First-principles data

Crystal, System, Method, Remark, Result
β-phase Si3N4 (0001) surface with areal densities of 6.0 NH2/nm² and 6.0 NH/nm², "band of the antisymmetric C-H stretch of CH3 bonded to C (6 modes per cell) at the reacting site after the step N-H* + Hf(NEtMe)4 → N-Hf(NEtMe)3* + HNEtMe, supercell cross-section 1.5 nm²", GGA-PBEsol, not checked against measurements; the product may have lower forms, "infrared intensity I⊥ (per cell, field perpendicular to the surface plane) 22 km/mol"
aqueous [Hf(CHO2)(OH)3(H2O)2], "octahedral, singlet, ligand bound by 1 carboxyl O; ligand, in any protonation state: formate", B3LYP-D4/C-PCM with 12 explicit outer waters, -, average bond distance between Hf and the carboxyl O of the ligand 2.190 Å; mean hafnium–oxygen distance for coordinated OH⁻ 2.019 Å; average Hf–OH₂ bond length 2.292 Å; number of hydrogen bonds donated to outer-sphere water molecules 6; number of H-bonds accepted from outer-shell waters 5
amorphous TiO2 with 4.1 OH/nm², "reaction [C2H3O2]* + MoO2Cl2 → Cl* + [C2H3O2]MoO2Cl* at a full inhibitor layer of acetic acid (bound by AcOH + OH* → C2H3O2* + H2O; 4.1 per nm²), less one molecule per cell,, in-plane cell area 1.46 nm², pressure of the gas 10 Pa", transition-state theory on rev-vdW-DF2//r2SCAN+rVV10, "not checked against measurements; from a constrained structure, not a true saddle; one patch of a glass that a learned potential made; with estimated vibrations", "common logarithm of the forward reaction rate coefficient (per second, from the adsorbed state) at 400 °C 8.6"
Ag_Cu defect 1.8 Å below the Cu(100) surface, -, RPBE on rescaled rev-vdW-DF2 geometries, the same calculation in rev-vdW-DF2 missed its lab check on pure metals, formation energy of substitutional Ag on the Cu site (referenced to the elemental solids) 0.46 eV; energy of segregation from the corresponding site 5.4 Å deep to this site (negative if favorable) 0.05 eV
Ce-substituted ZrO2 with the tetragonal P42/nmc structure and an Ce cation fraction of 12.5%, "unstressed, disorder represented by a single Zr28Ce4O64 quasirandom cell", DFT-LDA, not checked against measurements, tr(ε∞)/3 5.92
HfF4(100) with one added HfF4 unit, "ligand transfer F* + HCl → Cl* + HF, which hands Cl to the added Hf atom (originally bonded to 6 F), 1.52 nm² cell", RPBE//r2SCAN+rVV10, r2SCAN+rVV10 missed its lab check on barriers, "reaction barrier with respect to the adsorbed reactant 0.42 eV; energy of the transition state relative to the isolated reactants 0.33 eV; reverse barrier height referenced to the adsorbed products 0.12 eV; overall energy barrier, desorption included (largest energy rise from any state to any later state) 0.43 eV"
gaseous TiOBr2⁺, "doublet, cation of: dibromooxotitanium", ωB97X-D3(BJ), -, harmonic frequency 1 of 6 (lowest to highest) 134 cm⁻¹; harmonic frequency 2 of 6 (lowest to highest) 144 cm⁻¹; harmonic frequency 3 of 6 (lowest to highest) 175 cm⁻¹; harmonic frequency 4 of 6 (lowest to highest) 276 cm⁻¹; harmonic frequency 5 of 6 (lowest to highest) 358 cm⁻¹; harmonic frequency 6 of 6 (lowest to highest) 1189 cm⁻¹
atomic I adsorbed on Al-terminated θ-CuAl2(001) precovered with 8.2 Cl per nm², cell cross-section 1.46 nm^2, r2SCAN+rVV10//rev-vdW-DF2, "the same calculation in rev-vdW-DF2 missed its lab check on clean surfaces; the surface itself rearranges; the layer rearranges into a higher form than its reference, and a lower one may exist", adsorption energy (negative values indicate binding) -2.02 eV; ΔE_ads relative to the clean surface (positive = weaker adsorption) 0.96 eV
CH2CH on the (111) surface of rhodium, -, RPBE//rev-vdW-DF2, the same calculation in rev-vdW-DF2 missed its lab check, ΔEf [CH4(g)/H2(g) reference] 2.41 eV
gas-phase reaction Al(CH3CH(CH3)O)(CH3)2 + SiF(OH)(OSiH3)2 → Al(OSiF(OSiH3)2)(CH3CH(CH3)O)(CH3) + CH4, second reactant: a molecular model of a silanol beside a fluoride; surface modeled: silica, PW6B95-D3(BJ)//ωB97X-D3(BJ), not checked against measurements, "enthalpy of activation at 298 K (singlet pathway, from separated reactants) -46.0 kJ/mol"
a (001) superlattice of rutile TiO2 and SnO2, "3 and 3 cation planes in turn, stress-free, space group Amm2, the ideal rutile cell's axes a ≤ b", r2SCAN+rVV10, "not checked against measurements; the cell is polar, so this may be a frozen ferroelectric's response; undoped rutile TiO2 comes out much too soft", ionic polarisation using formal charges 8.4 μC cm⁻²
Si-terminated bare CoSi2(111) surface (outermost trilayer Si-Co-Si), "N atom (in C6H16NSi; bonded to 2 C and Si, and to Si of the surface) of reacted SiH3(NiPr2) (split into C6H16NSi (on Co and Si) and H (on Co and Si)), surface coverage 0.91 nm⁻²", PBEsol ΔSCF on r2SCAN+rVV10 geometries, "its lab check passed, but had no case like this; other products may be lower", binding energy Eb of the nitrogen 1s level with respect to the Fermi energy after calibration to one experimental line 398.57 eV
amorphous InGaZnO4 with a low mass density of 5.53 g cm⁻³, "Ga atom (bonded to 4 O; 3.64 Å from the defect) at interstitial H (charge -1; as H on metal; nearest metals Zn at 1.6 Å, Zn at 1.7 Å, In at 2.3 Å, Ga at 3.3 Å and Zn at 3.5 Å)", HSE06 on r2SCAN geometries, such values missed their lab check; a learned potential made the glass; usually not the lowest form at this charge, ⁷¹Ga NMR quadrupolar coupling parameter C_Q 15.2 MHz
an extra K atom in amorphous SiOₓ with x = 1.5, Fermi level at mid-gap, HSE06 on r2SCAN geometries, not checked against measurements; the glass is a bond-switching model, most stable charge state 1 e
the gas-phase ligand exchange Ti(N(CH3)2)4 + Al(CH3)3 → Ti(N(CH3)2)3(CH3) + Al(N(CH3)2)(CH3)2, -, ωB97M-V//ωB97X-D3(BJ), not checked against measurements; the saddle lies below the separated products, "enthalpy of activation at 298 K (singlet pathway, from separated reactants) -6.4 kJ/mol"
m-HfO2, "Fe_i, charge +2, spin 2, about Ci symmetry, nucleus: Fe with 4 O at 1.94 to 1.98 Å and 2 Hf at 2.54 Å, part of the defect and with the most spin", r2SCAN on HSE06 geometries, -, atomic spin population (Voronoi partitioning) 3.537 electrons